DFT results

reaction Rh(acac)(cod)* + O* → Rh(acac)* + cyclo[CH(O)CH2CH2CHCHCH2CH2CH]* on Rh(100), acac: acetylacetonate, cod: 1,5-cyclooctadiene; r2SCAN+rVV10//rev-vdW-DF2 (remark: the same calculation in rev-vdW-DF2 missed its lab check; close to its periodic image, so may depend on the cell's size; only an estimate, as no saddle converged); activation barrier from reactants adsorbed at infinite separation: 2.38 eV
Mg-doped polar orthorhombic Hf0.5Zr0.5O2 (Pca2₁) with Mg on 6.25% of cation sites and charge-compensating vacancies on 3.12% of O sites, ε = -2% (biaxial), (111) film, Hf15Zr15Mg2O62 SQS supercell, uniform P reversal along the tetragonal-mediated path; LDA (remark: not checked against measurements; the tetragonal structure is distorted); polarisation switching barrier: 17.9 meV per formula unit; energy difference between the reversed and initial states at fixed dopant positions: 12.7 meV per formula unit; Ps along c (ΔP/2): 45.3 μC/cm2
ZrB2 [#191], AlB2-type, uniaxial tension along [0001], other stress components relaxed; r²SCAN; energy relative to the unstrained structure at 1% tensile strain: 1.2 meV/atom; energy relative to the unstrained structure at 2.5% tensile strain: 7.6 meV/atom; energy relative to the unstrained structure at 5% tensile strain: 29.5 meV/atom; energy relative to the unstrained structure at 7.5% tensile strain: 63.7 meV/atom; energy relative to the unstrained structure at 10% tensile strain: 108.7 meV/atom; energy relative to the unstrained structure at 12.5% tensile strain: 162.7 meV/atom
C substituting for Si at the coincidence interface of B20 CoSi(001) with Ta-terminated WC-type TaN(0001), solute coverage 1 atom per 1.54 nm², 8:21 coincidence cell, 0° rotation, TaN strained -0.5% and -1.5%; PBEsol (remark: not checked against measurements; an idealized interface, with no sites tried inside the TaN; the interface was relaxed in a higher electronic state; the solute relaxes over 1 Å off that site); solute binding energy at the most stable site relative to a substitutional site in bulk CoSi, negative if bound: -2.42 eV
shorted capacitor of polar (Pca21) Hf0.5Zr0.5O2 (001) on Ti-ended TiN(111) and under Nb-ended NbN(111), 8 cation planes thick, ordered alloy, rock-salt TiN and rock-salt NbN strained to fit the film, abrupt single-domain model, polarization counted from cubic fluorite, polarized toward the top interface, planes counted from the interface that the polarization points away from; r2SCAN+rVV10 (remark: not checked against measurements; an electrode reconstructed); mean QTAIM charge of the cations in cation plane 1: 2.18 e; mean QTAIM charge of the cations in cation plane 2: 2.67 e; mean QTAIM charge of the cations in cation plane 3: 2.67 e; mean QTAIM charge of the cations in cation plane 4: 2.67 e; mean QTAIM charge of the cations in cation plane 5: 2.67 e; mean QTAIM charge of the cations in cation plane 6: 2.66 e
gaseous AgC10F7H10N2, the monomer of Ag3(C10H10F7N2)3 (C10H10F7N2 has SMILES CC(C)(C)c1cc(C(F)(F)C(F)(F)C(F)(F)F)n[n-]1), from the crystal with space group P21/c, 4 formula units per primitive cell, an ordered model of a disordered crystal; rev-vdW-DF2; μ: 4.18 D
InGaZnO4 (R3m) with Zr on 4% of the In sites (4.9×10²⁰ cm⁻³), crystal with Ga and Zn in separate layers, periodic array of neutral dopants, at the undoped r2SCAN lattice, no spin-orbit coupling; LAK on r2SCAN geometries (remark: not checked against measurements); mean position above Ev of the Zr d level in the conduction band: 4.55 eV; energy above the valence band edge of the bottom of the conduction-band Zr d level: 4.25 eV; E_top − E_VBM for the Zr d level in the conduction band: 5.02 eV; occupancy of the Zr d level in the conduction band: 0.0 %; dopant (Zr) contribution to the Zr d level within the conduction band (CB): 55 %
CdF2(111), reaction Cd* + NH3(g) → Cd(NH3)* at a top Cd atom (originally bonded to 7 F), periodic surface cell, 1.50 nm² in area; rev-vdW-DF2//r2SCAN+rVV10 (remark: not checked against measurements); reaction energy of ligand uptake: -1.02 eV
O vacancy with added F near the amorphous HfO2/amorphous Al2O3 interface, 1.9 Å deep in a-Al2O3, measured from interface 1; r²SCAN (remark: one site in one model; shallow levels aren't counted); thermodynamically stable charge state for all Fermi levels in the gap of amorphous HfO2: 1 e
perovskite SrZrO3 supercell of 8 formula units with 2 Sr replaced by Y and another 1 Sr removed, lowest-energy configuration found, zero stress, space group Pm; PBEsol (remark: not checked against measurements); wavenumber of the lowest-lying optic mode at the Brillouin-zone centre (39-atom cell, no LO–TO splitting): 63 cm⁻¹; maximum optical phonon frequency at Γ (39-atom cell, LO–TO splitting neglected): 776 cm⁻¹
N substituting for C close to the interface of SiO2 with the polar 4H-SiC surfaces, 3.9 Å inside 4H-SiC from interface 1, SiO2/4H-SiC on the (0001) Si face; HISS (remark: one site in one model; one charge is only metastable; the same calculation in HSE06 missed its lab check); Fermi level above the 4H-SiC VBM at which charge states +1 and 0 have equal formation energy: 3.73 eV
4H-SiC [P63mc], C on Si's site next to Ti on Si's site, in its lowest form at each charge; HSE06 (remark: not checked against measurements); change in defect formation energy at -1.5% volumetric strain under hydrostatic deformation, charge state 0: -114 meV; change in defect formation energy at +1.5% volumetric strain under hydrostatic deformation, charge state 0: 109 meV; formation enthalpy change of the defect in charge state 0 with -2% equibiaxial strain in the (001) plane: -208 meV; formation enthalpy change of the defect in charge state 0 with +2% equibiaxial strain in the (001) plane: 133 meV; E_form(ε = -1%) − E_form(ε = 0), uniaxial σ ∥ [100], q = 0, lowest-energy orientation: -56 meV; E_form(ε = +1%) − E_form(ε = 0), uniaxial σ ∥ [100], q = 0, lowest-energy orientation: -2 meV
aqueous acid attack by H3O⁺ on cluster-modeled AlP (Al(OH)2(H2O)-PH2) with hydrolytic Al-P bond rupture, hydrolysis reaction, 3 additional explicit waters, etchant concentration 1 mol/L; LC-ωPBE-D3(BJ)/SMD//B3LYP-D4 (remark: this method missed its lab check; the metal has fewer neighbors than in many solids, so may react far more easily than its film; the metal may hold too few waters; ωB97M-V's barriers on metals are below measured ones); maximum Gibbs energy rise from the reactants or any minimum to a later transition state at 25 °C: 30.8 kJ mol⁻¹; log₁₀(k_TST/s⁻¹) per bond (25 °C, [etchant] = 1 M): 7.4
the gas-phase protolysis SiCl3F + HCl → SiCl4 + HF; PW6B95-D3(BJ)//ωB97X-D3(BJ) (remark: the same calculation in ωB97M-V missed its lab check on activation energies); enthalpy of the singlet transition state relative to the separated reactants at 298 K: 169.3 kJ mol⁻¹
monoclinic ZrO2 [P21/c], Ge on Zr's site next to Hf on Zr's site, charge -1, spin 1/2, about C1 symmetry, nucleus: O with 3 Zr at 2.09 to 2.17 Å, 2.58 Å from the atom with the most spin; r2SCAN on HSE06 geometries (remark: this charge is never the stable one); ¹⁷O quadrupolar coupling constant CQ: 0.53 MHz; local spin population from Voronoi analysis: 0.071 electrons
a-InGaO (In:Ga = 1:2), O atom (bonded to 1 In and 2 Ga; 3.44 Å from the defect) at interstitial H (charge +1; as a hydroxyl; nearest metals Ga at 2.3 Å, Ga at 2.7 Å, In at 2.7 Å, Ga at 2.8 Å and Ga at 2.9 Å); HSE06 on r2SCAN geometries (remark: such values missed their lab check; a learned potential made the glass; includes a lasting rearrangement of the glass); NQCC C_Q for ¹⁷O: 5.19 MHz